First-principles data

polar o-phase (Pca21) HfO2 (101) film with 4 layers of metal ions and vacuum on both sides, polar c axis, 1 O²⁻ moved from the negative face to the positive face per 1×2 surface supercell of 73 Å² by PBEsol on r2SCAN+rVV10 geometries (remark: not checked against measurements) -> energy of the crystal that it was cut from relative to the bulk monoclinic (P21/c) phase 60.0 meV per cation